{"compound": "monoclinic BeCdHgZnS₄", "space_group": "Pm", "method": "HSE06", "formation enthalpy [eV/atom]": -0.7}
{"compound": "A15 Nb₃Pt", "space_group": "Pm-3n", "method": "SevenNet-0 (machine-learned potential)", "formation enthalpy [eV/atom]": -0.4}